Calculated properties

crystal & space group & system & theory & remark & result \\
\hline
reaction CH2OH* → CH2* + OH* on Si/Ti-terminated C54-TiSi2(131) (axes a < b < c) & - & - & optB88-vdW//rev-vdW-DF2 & the same calculation in rev-vdW-DF2 missed its lab check & activation barrier relative to the adsorbed reactant 0.40 eV \\
Ru & P63/mmc & Cu on Ru's site at the prismatic ⟨a⟩ edge dislocation, Burgers vector 1/3⟨11-20⟩, line along [0001], glide plane (1-100), one defect per 8.5 Å of line & DFT-PBEsol & - & nearest-neighbor distance of Cu at the dislocation core 2.39 Å; q_Löwdin(Cu) at the dislocation core 0.58 e; core-centre distance of the minimum-energy site 0.7 Å; Voronoi excess volume of its most favourable core site before segregation 3.6 % \\
gas-phase reaction Al(CH3CH(CH3)O)(CH3)2 + SiH(NH2)3 → AlH(CH3)2 + Si(NH2)3(OCH(CH3)2) & - & second reactant: a molecular model of a hydride on nitride; surface modeled: silicon nitride & ωB97M-V//ωB97X-D3(BJ) & - & Eckart transmission coefficient for the highest-energy transition state at 100 °C 1; Eckart transmission coefficient for the highest-energy transition state at 200 °C 1; Eckart transmission coefficient for the highest-energy transition state at 300 °C 1; Eckart transmission coefficient for the highest-energy transition state at 400 °C 1 \\
a-In-Ga-O (cation ratio In:Ga = 2:1) & - & In atom (neighbours O at 2.12, 2.13, 2.17 and 2.26 Å; nearest metal In at 3.26 Å; 1.82 Å from the defect) with the most spin in its sphere at an O vacancy (charge +1; the missing O was bonded to 2 In and 1 Ga; nearest metals In at 1.8 Å, In at 2.1 Å, Ga at 2.6 Å, Ga at 3.2 Å and Ga at 3.4 Å) & DFT (r2SCAN) & not checked against measurements; a learned potential made the glass; this method's Ga and In couplings were 30 to 70% too small in two measured radicals; the isotropic part lacks core polarization; this form is never the stable one in HSE06 & Fermi contact term for ¹¹⁵In 4152 MHz; principal hyperfine parameter Aii of ¹¹⁵In (smallest in magnitude) 4058 MHz; A_mid(¹¹⁵In) (hyperfine principal value of intermediate magnitude) 4060 MHz; ¹¹⁵In HFCC (largest-magnitude principal component) 4338 MHz \\
a-SiO2 (4.1 OH/nm²) & - & reaction O-[C5H15N2Si]* + Ru(EtCp)2 → O-Ru(EtCp)* + [C5H15N2Si]EtCp (Ru(EtCp)2 = bis(ethylcyclopentadienyl)ruthenium) at a full inhibitor layer of tris(dimethylamino)(methyl)silane (bound by SiMe(NMe2)3 + H* → SiC5H15N2* + C2H7N; 1.4 per nm²), 1.45 nm² supercell, gas pressure 10 Pa & transition-state theory on ωB97M-V//r²SCAN+rVV10 & not checked against measurements; from a constrained structure, not a true saddle; one patch of a glass that a learned potential made; the slab has a lower form; with estimated vibrations & decadic logarithm of the rate coefficient in s⁻¹ for reaction out of the adsorbed state at 250 °C -37.8 \\
gas-phase reaction AsCl3 + H2O → AsCl2(OH) + HCl & - & - & r²SCAN-D4//PBE0-D3(BJ) & not checked against measurements & molar enthalpy of reaction, Δ_rH_m, at 298 K 15.5 kJ/mol \\
(3-aminopropyl)triethoxysilane adsorbed on Mo(110), with half a layer of O in threefold hollows (2×1) & - & adsorbed as the whole molecule, 0.55 per square nanometre & r²SCAN+rVV10 & - & surface preparation energy (distortion to the adsorption geometry) 0.23 eV; E_def(adsorbate) 0.20 eV; adsorbate-slab interaction energy, excluding deformation energies -2.67 eV; E_ads,nl (nonlocal dispersion part of the adsorption energy) -0.86 eV \\
gas-phase dissociative ionization e⁻ + GaMe3(OH2) → GaMe2(OH2) + CH3⁺ + 2 e⁻ & - & - & PBE0-D3(BJ)//ωB97X-D3(BJ) & not checked against measurements & Eth (thermochemical, 0 K) 13.19 eV \\
gaseous InO & - & name: indium monoxide & binary-encounter-Bethe (BEB) theory on Hartree-Fock orbitals with an ωB97M-V threshold & not checked against measurements & peak total electron-impact ionisation cross-section 5.53 Å²; peak position of the electron-impact ionization cross section 83 eV \\
a-InGaZnO4 obtained at a quenching rate of 270 K ps⁻¹ & - & O atom (bonded to 1 In, 1 Ga and 2 Zn; 2.91 Å from the defect) at an O vacancy (charge 0; the missing O was bonded to 1 In, 1 Ga and 2 Zn; nearest metals Ga at 1.5 Å, Zn at 1.8 Å, In at 2.3 Å, Zn at 2.6 Å and Ga at 3.4 Å) & DFT (r2SCAN) & not checked against measurements; a learned potential made the glass; the structure isn't a minimum in HSE06; includes a lasting rearrangement of the glass; with the core hole its sign may differ & O 1s binding energy shift in the initial-state approximation, relative to the O mean in the pristine film -0.24 eV; O 1s binding energy shift in the initial-state approximation, relative to the same atom without the defect -0.12 eV \\
an isolated pair of neutral Na and Al atoms & - & lowest electronic state found, spin-unrestricted & scalar-relativistic r²SCAN & - & S² expectation value at an internuclear distance of 2.4 Å 2.01; S² expectation value at an internuclear distance of 2.6 Å 2.01 \\
gas-phase SiCl4 + Al(C2H5)3 ligand-exchange product complex before dissociation into SiCl3CH2CH3 and Al(C2H5)2Cl & - & S = 0 & PBE0-D3(BJ)//ωB97X-D3(BJ) & not checked against measurements & 298 K enthalpy referenced to the isolated reactants -153.4 kJ/mol \\
free pair of neutral vanadium and mercury atoms & - & energetically most favorable electronic state identified & scalar-relativistic r²SCAN & - & energy of the highest occupied orbital at an internuclear distance of 0.7 Å -3.70 eV; energy of the highest occupied orbital at an internuclear distance of 0.8 Å -2.75 eV; energy of the highest occupied orbital at an internuclear distance of 0.9 Å -2.46 eV; energy of the highest occupied orbital at an internuclear distance of 1 Å -2.62 eV; energy of the highest occupied orbital at an internuclear distance of 1.1 Å -2.92 eV; energy of the highest occupied orbital at an internuclear distance of 1.2 Å -4.56 eV \\
Cr_Zr in free-standing monolayer 1T-ZrS2 & - & - & dielectric-dependent range-separated hybrid r²SCAN & depends on the cell's size; one charge is never the lowest in HSE06 (negative U); such values missed their lab check & trap level Et − Ev (+/0) 0.89 eV; donor ionization energy (+/0) 1.97 eV; vacuum-referenced (+1/0) charge transition level -6.62 eV \\
wurtzite GaN with Mg on 33.3% of the cation sites and Ta on 16.7% of the cation sites & - & stress-free, one quasi-random Ga24Mg16Ta8N48 cell, single domain & DFT (LDA) & not checked against measurements & piezoelectric modulus e33 1.99 C m⁻²; piezoelectric modulus e31 -0.47 C m⁻²; piezoelectric modulus e15 -0.24 C m⁻²; effective piezoelectric stress coefficient e31,f of a clamped film -1.56 C m⁻² \\
(2×1)-reconstructed Ge(100) surface with one Ge–OH and one Ge–H per dimer, all Ge–OH on the same side of the row & - & Hf atom (in Cl3Hf; bonded to 3 Cl, and to 2 O of the surface) of the adsorbed product of the step O-H* + HfCl4 → O-HfCl3* + HCl, θ = 0.78 nm⁻² & HSE06 ΔSCF on r²SCAN+rVV10 geometries & not checked against measurements; the product may have lower forms; less sure, as electrons probably drifted into a level that the hole pulls down; less sure for a transition metal in a compound & Hf 4f7/2 CLS relative to Hf coordinated to 4 Cl in an isolated HfCl4 molecule -2.86 eV \\
iPrOH adsorbed on bare cubic TaN(100), distorted & - & coverage 0.65 per nm², intact & r²SCAN+rVV10 & the thin slab distorts; the surface is metastable, as it has a lower form & surface preparation energy (distortion to the adsorption geometry) 0.09 eV; E_def(adsorbate) 0.09 eV; adsorbate-slab interaction energy, excluding deformation energies -1.54 eV; E_ads,nl (nonlocal dispersion part of the adsorption energy) -0.36 eV \\
polar o-Hf0.75Zr0.25O2 with 3.12% of the cations replaced by Ba and 1.56% of the O sites left vacant as compensation & - & no applied stress, random alloy modelled by one Hf23Zr8BaO63 SQS, single-domain, axis convention: 1 the longest axis, 3 parallel to P on the fluorite-referenced branch & DFT (r2SCAN) & not checked against measurements & piezoelectric charge coefficient (d33) -1.7 pm/V; piezoelectric charge coefficient (d31) -3.7 pm/V; piezoelectric charge coefficient (d32) -2.8 pm/V; piezoelectric charge coefficient (d15) -3.8 pm/V; piezoelectric charge coefficient (d24) 6.2 pm/V; d33,f piezo coefficient of a clamped thin film (c-axis direction) -3.59 pm/V \\
Fd-3m germanium host with nitrogen impurities at 3.12% occupancy of the Ge site (1.4×10²¹ cm⁻³) & - & neutral dopants arranged periodically, fixed undoped r2SCAN cell, without spin-orbit interaction, Ec evaluated at L & DFT (r2SCAN) & not checked against measurements & theoretical VBM-referenced mean energy of the in-gap impurity band (IB) 0.35 eV; theoretical offset from the valence band maximum to the bottom of the in-gap dopant band -0.38 eV; theoretical high-energy edge of the impurity band in the forbidden gap, measured from the top of the valence band 0.61 eV; occupied fraction of the impurity-derived gap states 50 %; N character of the in-gap impurity band 11 %; in-gap IB weight on the NN atoms of N 30 % \\
bare α-Al2O3(0001) & - & band of the antisymmetric C-H stretch of CH3 bonded to N (one mode per cell) at the reacting site after the step SiMe3(NMe2) → SiMe3* + NMe2*, 1.4 nm² cell & r²SCAN+rVV10 & the product may have lower forms & average length of the stretching bonds 1.096 Å; Cartesian force constant of the bonded pair projected onto the bond axis 28.8 eV/Å² \\
pristine β-Ga2O3(010) & - & reaction Ga(acnac)* + Hacnac(g) → Ga(acnac)2* + H* (on O) (acnac = 4-iminopent-2-en-2-olate) at a top Ga atom (originally bonded to 3 O), in-plane supercell area: 1.37 nm2 & HSE06-D3(BJ)//r²SCAN+rVV10 & not checked against measurements; the surface is metastable, as it has a lower form & energy of reaction for ligand uptake -2.79 eV \\
h-BN-like GaN with 4.17% Er substitution on the cation sublattice, layers constrained to be planar & - & σ = 0, single SQS configuration, Ga46Er2N48 & HSE06 on r²SCAN+rVV10 geometries & not checked against measurements & energy relative to the wurtzite phase 456.5 meV per formula unit \\
Al_Mo in MoSi2(10-11) (hexagonal, Si termination, site depth 2.4 Å) & - & - & r²SCAN+rVV10 on rescaled rev-vdW-DF2 geometries & the same calculation in rev-vdW-DF2 missed its lab check on pure metals & substitution energy of Al for Mo relative to bulk Al and bulk Mo 2.56 eV; E_seg (vs. equivalent site 4.6 Å deep, negative when this site is preferred) -0.54 eV \\
gas-phase reaction VCl4 → VCl3 + Cl & - & - & a collision-limit estimate on ωB97M(2)//PBE0-D3(BJ) & not checked against measurements & log10 k∞ (s⁻¹), upper bound, 200 °C -17.6; log10 k∞ (s⁻¹), upper bound, 300 °C -11.5; log10 k∞ (s⁻¹), upper bound, 400 °C -7.2 \\